Simulation summary

SrLa5In4 in P4/mmm, tetragonal; r²SCAN; density of states within about 0.2 eV of the Fermi level 0.795 states/eV per atom
(110) Ba2MgBi2 surface in Cmc2_1, orthorhombic, 19.2 Å film; mBEEF; ionization potential 3.0 eV
wolframite-type MgMoO4 in P2/c, monoclinic, phosphorus incorporated on the magnesium sublattice, 1 in 4; optPBE-vdW; net spin moment of the cell 3 μB; largest spin moment on one atom 1.457 μB
LaNiRhSn2 in P4/nmm, neutral Ni vacancy, 30-atom cell, from the pure elements; GGA-PBEsol; formation energy 0.8 eV
Lu2Cu2O5 in C2/m, monoclinic; r²SCAN; density 8.792 g/cm³; mean distance to the nearest neighbour 1.969 Å; lattice constant a 12.10 Å; lattice constant b 3.875 Å; lattice constant c 4.802 Å; β of the conventional cell 110.9 °
(110) YbPb surface in P4/mmm, tetragonal, 5.0 Å film; r²SCAN+SOC (remark: doubtful); density of states within about 0.2 eV of the Fermi level 3.728 states/eV per atom
Sc3HfPd4 in R-3m, rhombohedral; HSE; density of states within about 0.2 eV of the Fermi level 0.498 states/eV per atom
(010) ordered SnS0.5Te0.5 surface in Pmc2_1, orthorhombic, 4.6 Å film; HSE (remark: doubtful: the cells may differ in a second way, such as a distortion that only some of them made, so their differences needn't come from the stated change); calculated smallest direct gap 1.892 eV
(10-10) Zr6Al2P surface in P-62m, hexagonal, 19.5 Å film; MS-B86bl; density of states within about 0.2 eV of the Fermi level 0.900 states/eV per atom
FrRb2Br3 in P-3m1, trigonal, neutral bromine vacancy (next to 3 Fr and 3 Rb), 24-atom cell; GGA-PBEsol (remark: doubtful: the moment doesn't fit the electron count, so bands are partly filled on this k-mesh); net spin moment of the cell 0.897 μB; largest spin moment on one atom 0.015 μB
MnCoAl12 in Amm2; r²SCAN; density of states within about 0.4 eV of the Fermi level 0.319 states/eV per atom
InGa7As8 in Pm, neutral H interstitial, 32-atom cell; HSE; calculated widest gap near the Fermi level 0.756 eV; calculated gap between filled and empty levels 0.000 eV